DFT results

r²SCAN predicts that ZnSc$_2$Hf (space group P4/mmm) has a formation energy per atom of -0.19 eV atom⁻¹.

r²SCAN predicts that Hg$_5$ZnS$_2$Te$_4$ (space group P3m1) has a formation energy per atom of -0.25 eV atom⁻¹.

r²SCAN gives Y$_4$Ru$_3$Pd (space group P4/mmm) a formation energy per atom of -0.50 eV atom⁻¹.

MS0 predicts that AcOH (space group R$\bar{3}$m) has a formation energy per atom of -2.33 eV atom⁻¹.

r²SCAN predicts that AgS$_2$ (space group Cc) has a formation energy per atom of -0.03 eV atom⁻¹.

rVV10 predicts that Ni$_2$GeO$_6$ (space group C2/m) has a formation energy per atom of -1.10 eV atom⁻¹.

r²SCAN gives CdPbSnS$_3$ (space group Pmn2$_1$) a formation energy per atom of -0.62 eV atom⁻¹.

LDA gives Hf2NbC2N (space group I4mm) (remark: doubtful: it includes the strain energy of another functional's geometry) a formation energy per atom of -1.41 eV atom⁻¹.

MACE-MPA-0 (machine-learned potential) gives Ta$_3$TiSi$_8$ (space group C222) a formation energy per atom of -0.49 eV atom⁻¹.

r²SCAN gives GaAl3N2As2 (space group P3m1) a formation energy per atom of -0.49 eV atom⁻¹.

optB88-vdW gives TaMoB2 (space group Amm2) a formation energy per atom of -0.64 eV atom⁻¹.

MACE-MPA-0 (machine-learned potential) predicts that half-Heusler TiIrAs (space group F-43m) has a formation energy per atom of -0.73 eV atom⁻¹.

r2SCAN+D3(BJ) predicts that CaHgF$_4$ (space group P4/mmm) has a formation energy per atom of -2.96 eV atom⁻¹.

r2SCAN+D3(BJ) gives CsTiO$_6$I (space group P312) a formation energy per atom of -1.72 eV atom⁻¹.

r²SCAN gives SrHfNbVO$_8$ (space group Cm) a formation energy per atom of -3.12 eV atom⁻¹.

HSE predicts that MgSc$_2$ZrN$_4$ (space group I$\bar{4}$2m) has a formation energy per atom of -1.52 eV atom⁻¹.